Q: What does DFT-r2SCAN give for Ti4NiRh in P4/mmm (-3% biaxial strain in the (001) plane) (remark: doubtful: the average over energy may be far from the value at the Fermi level itself, and can even change the other way)?
A: The density of electronic states g(E) within roughly 0.2 eV on either side of the Fermi level is 0.660 states/eV per atom.

Q: What does DFT-PBEsol give for rhombohedral C2CaO6Sn in R-3?
A: The compression modulus is 76 GPa.

Task: estimate the DFT-r2SCAN result for W2Mn4GeSi in P4/mmm (remark: without LO-TO splitting).
Answer: ω_max(Γ) 349 cm-1

Q: What does DFT-r2SCAN give for monoclinic MgNbO6Sr2 in C2/m?
A: The a-axis length is 9.794 Å, the cell length b is 5.650 Å, the lattice parameter c is 5.665 Å, the ρ is 5.043 g/cc, the average nearest-neighbor distance ⟨dNN⟩ is 2.115 Å and the conventional-cell β is 125.3 °.

Q: What does DFT-PBEsol give for monoclinic AlMn3Te6 in Pm (at a pressure of 4.5 GPa)?
A: The spin polarization near EF is -15.90 % and the largest single-site spin moment (m_max) is 3.289 μB.

Task: estimate the PET-MAD-S 1.6 (machine-learned potential) result for tetragonal HfMgRh4Zn2 in P4/mmm.
Answer: V/N 14.5 Å3/atom

Q: What does HSE06+D3(BJ) give for α-tetrathiafulvalene (C6H4S4) in P21/c (ε_biax = +1% in the (001) plane) (remark: doubtful)?
A: The CBM effective mass is 1.37 m₀.

Task: estimate the DFT-PBEsol result for HfPt3 in Pm-3m (on the lattice of CrPt3).
Answer: density of electronic states g(E) within roughly 0.2 eV on either side of the Fermi level 0.071 states/eV per atom, Hill-averaged shear modulus GH 176.3 GPa, isotropic Young's modulus in the Voigt–Reuss–Hill (VRH) scheme 461.5 GPa, elastic stiffness coefficient c11 576.7 GPa, elastic stiffness coefficient c12 314.0 GPa and elastic stiffness coefficient c44 214.8 GPa

Task: estimate the r²SCAN+D3(BJ) result for trigonal ordered SnS1.2Te0.8 in P3m1 (ε_biax = -0.8% in the (0001) plane).
Answer: V/N 26.3 Å3/atom

Task: estimate the PET-OMat-S (machine-learned potential) result for rhombohedral C3N4Ti5Zr2 in R3m.
Answer: Hill-averaged shear modulus GH 156.4 GPa, isotropic Young's modulus in the Voigt–Reuss–Hill (VRH) scheme 387.9 GPa, elastic stiffness coefficient c11 451.2 GPa, elastic stiffness coefficient c12 143.2 GPa, elastic stiffness coefficient c13 151.9 GPa and elastic stiffness coefficient c33 442.4 GPa

Q: What does AM05 give for orthorhombic germanium dioxide in Pbca (remark: doubtful: it includes the strain energy of another functional's geometry)?
A: The formation energy from the elements is -1.63 eV atom⁻¹.
When GeO2 (hexagonal, α-quartz type, P3121) is measured, the formation enthalpy is -132.3 kcal/mol (298 K).

Task: estimate the HISS result for trigonal Mo4Nb5 in P-3m1.
Answer: calculated bandgap 0.00 eV

Task: estimate the DFT-HSE06 result for HfAuZn4 in P6/mmm (-2.4% uniaxial strain along [0001], other dimensions held).
Answer: density of electronic states g(E) within roughly 0.2 eV on either side of the Fermi level 0.278 states/eV per atom

Q: What does DFT-PBEsol give for cubic plutonium monosilicide in Pm-3m (remark: without LO-TO splitting)?
A: The ω_max(Γ) is 221 cm-1.

Q: What does BEEF-vdW give for orthorhombic GaSb3SnZn in Imm2?
A: The density of electronic states g(E) within roughly 0.2 eV on either side of the Fermi level is 0.072 states/eV per atom.

Q: What does PET-OMat-S (machine-learned potential) give for rhombohedral GePt4Se5 in R-3m?
A: The V/N is 19.1 Å3/atom.

Q: What does DFT-HSE06 give for orthorhombic Ag5Al7 in Amm2?
A: The V/N is 16.8 Å3/atom.

Task: estimate the HSE06+D3 result for orthorhombic carbon dioxide in Pnma.
Answer: cell length b 5.291 Å, lattice parameter c 3.787 Å, ρ 1.591 g/cc and average nearest-neighbor distance ⟨dNN⟩ 1.162 Å
In experiments on CO2 (solid, Pa-3), the density is 1.53 g/cm³ (solid).

Q: What does DFT-r2SCAN give for Sn3S2SeTe3 in R3?
A: The reflectance R at λ = 589 nm is 36.46 %, the real refractive index (589 nm) is 3.352, the 589 nm extinction coefficient is 1.470, the real refractive index (193 nm) is 1.240 and the 193 nm extinction coefficient is 2.413.

Task: estimate the PBEsol+D3 result for vacancy-ordered double perovskite Br6Rb2Se in Fm-3m (at a pressure of 4 GPa) (remark: doubtful).
Answer: hole effective mass (harmonic mean over directions) 0.832 m₀

Q: What does OFR2 give for monoclinic Au2HfSSe2 in C2/m?
A: The hole effective mass (harmonic mean over directions) is 0.505 m₀.

Task: estimate the r²SCAN+D3(BJ) result for orthorhombic AlGaS3 in Cmc21 (ε_biax = -0.75% in the (010) plane).
Answer: V/N 19.2 Å3/atom

Q: What does vdW-DF-C09 give for tetragonal KNb2O6Sc in I-42m?
A: The density of electronic states g(E) within roughly 0.2 eV on either side of the Fermi level is 0.601 states/eV per atom.

Task: estimate the DFT-HSE06 result for orthorhombic AlCu2GaS4 in Ama2.
Answer: total-energy difference E − E(ordered I-42m) 45.84 meV/atom

Q: What does OFR2 give for tetragonal P2ScTa in P4/mmm (in the unit cell of ScZrP2)?
A: The density of electronic states g(E) within roughly 0.2 eV on either side of the Fermi level is 0.552 states/eV per atom and the average Fermi velocity is 6.255 10⁵ m/s.

Task: estimate the rMS-RPBEl result for orthorhombic Fe3Ni in Cmmm.
Answer: density of electronic states g(E) within roughly 0.2 eV on either side of the Fermi level 0.859 states/eV per atom, average Fermi velocity 3.421 10⁵ m/s, spin polarization near EF -28.79 % and largest single-site spin moment (m_max) 2.563 μB

Task: estimate the HSE12 result for Y3NbO7 in Pnma (on the lattice of La3NbO7).
Answer: calculated minimum direct band gap 4.854 eV

Q: What does DFT-HSE06 give for tetragonal CoRu3Ti3W in P4mm?
A: The total magnetic moment per atom is 0.24 μB/atom.

Q: What does PET-OMat-S (machine-learned potential) give for Fe2Pd3Ni3 in Pm (+1.5% biaxial strain in the (001) plane, other dimensions held)?
A: The E(ε) − E(0) is 6.691 meV/atom and the mean in-plane stress σ∥ (positive = tensile) is 5.316 GPa.

Task: estimate the DFT-PBEsol result for monoclinic HgMg2SSe3Zn in Pm.
Answer: hole effective mass (harmonic mean over directions) 0.247 m₀

Q: What does vdW-DF2 give for orthorhombic Fe3NiPtTi in Amm2 (remark: doubtful)?
A: The total magnetic moment per atom is 1.07 μB/atom.

Q: What does MACE-MPA-0 (machine-learned potential) give for triclinic CaO10Sn4Sr in P1?
A: The Hill-averaged shear modulus GH is 47.67 GPa, the isotropic Young's modulus in the Voigt–Reuss–Hill (VRH) scheme is 125.9 GPa, the Hill-averaged Poisson ratio is 0.321, the polycrystalline longitudinal elastic wave velocity vl is 5.651 km/s, the transverse elastic wave velocity in the polycrystal is 2.902 km/s and the Debye temperature from elastic wave velocities is 401.7 K.